DFT results

Crystal, Symmetry, System, Theory, Remark, Result
SrAsH, P2₁/m, -0.8% biaxial strain in the (010) plane, PET-OMAD-S (machine-learned potential), -, energy relative to the unstrained structure 0.535 meV atom⁻¹; half-trace of the in-plane stress tensor (compression negative) -0.514 GPa
MgCd₄S₅, R3m, -1.2% biaxial strain in the (11-20) plane, PBEsol, -, energy relative to the unstrained structure 1.923 meV atom⁻¹; half-trace of the in-plane stress tensor (compression negative) -1.051 GPa
CsBrF₂, R3̄m, +1.5% biaxial strain in the (0001) plane, AM05, -, energy relative to the unstrained structure -0.038 meV atom⁻¹; half-trace of the in-plane stress tensor (compression negative) 0.226 GPa
Bi₂O₂S (bismuth oxysulphide), Pnnm, +0.5% uniaxial strain along [001], r2SCAN, -, "energy relative to the unstrained structure 0.189 meV atom⁻¹; uniaxial stress (+ tensile, − compressive) 0.659 GPa"
Cd₃Zn₄Se₇, R3m, "+2% biaxial strain in the (0001) plane, other dimensions held", PBEsol, -, energy relative to the unstrained structure 7.674 meV atom⁻¹; half-trace of the in-plane stress tensor (compression negative) 2.383 GPa
YScGe2O7, C2, -0.8% biaxial strain in the (001) plane, MACE-MPA-0 (machine-learned potential), -, energy relative to the unstrained structure 0.995 meV atom⁻¹; half-trace of the in-plane stress tensor (compression negative) -1.484 GPa
SnSTe, I2₁2₁2₁, -2% uniaxial strain along [100], SevenNet-l3i5+D3(BJ) (machine-learned potential), doubtful: it relaxed to a cell whose proportions differ from the given one's by over 8%, "energy relative to the unstrained structure 0.684 meV atom⁻¹; uniaxial stress (+ tensile, − compressive) -0.318 GPa"
cubic titanium disulphide, -, +6.75% shear strain between [110] and [001], GFN1-xTB (tight binding), -, energy relative to the unstrained structure 6.769 meV atom⁻¹; τ 1.695 GPa
scheelite-type scandium orthovanadate, -, +0.75% biaxial strain in the (001) plane, SevenNet-0+D3(BJ) (machine-learned potential), -, energy relative to the unstrained structure 1.108 meV atom⁻¹; half-trace of the in-plane stress tensor (compression negative) 2.200 GPa
Rb₂NaP, P6₃/mmc, "+1.5% biaxial strain in the (0001) plane, other dimensions held", r2SCAN, -, energy relative to the unstrained structure 2.064 meV atom⁻¹; half-trace of the in-plane stress tensor (compression negative) 0.629 GPa
cubic zinc dioxide, -, -0.5% biaxial strain in the (110) plane, PET-OMat-S+D3(BJ) (machine-learned potential), -, energy relative to the unstrained structure 0.381 meV atom⁻¹; half-trace of the in-plane stress tensor (compression negative) -1.193 GPa
PtS (platinous sulfide), P4₂/m, -0.75% biaxial strain in the (001) plane, PBEsol, -, energy relative to the unstrained structure 1.496 meV atom⁻¹; half-trace of the in-plane stress tensor (compression negative) -1.914 GPa
In₂Te₅ (diindium pentatelluride), I4/m, "-4.5% biaxial strain in the (001) plane, other dimensions held", PET-OMAD-S (machine-learned potential), -, energy relative to the unstrained structure 29.14 meV atom⁻¹; half-trace of the in-plane stress tensor (compression negative) -3.715 GPa
Sn₂O₃ (ditin trioxide), C2/m, +1% biaxial strain in the (001) plane, LDA, -, energy relative to the unstrained structure 1.275 meV atom⁻¹; half-trace of the in-plane stress tensor (compression negative) 1.380 GPa
InGa₃Te₃S, P3m1, -2% biaxial strain in the (0001) plane, PET-OMAD-S+D3(BJ) (machine-learned potential), -, energy relative to the unstrained structure 6.621 meV atom⁻¹; half-trace of the in-plane stress tensor (compression negative) -2.029 GPa
Ga₃AlPAs₃, P3m1, -1% biaxial strain in the (0001) plane, r2SCAN+D4, -, energy relative to the unstrained structure 2.618 meV atom⁻¹; half-trace of the in-plane stress tensor (compression negative) -1.953 GPa